First-principles data

Within MACE-MPA-0 (machine-learned potential), Ti2PbSrO6 (Pmm2, #25) is found to have a volume per atom of 14.1 Å³ per atom.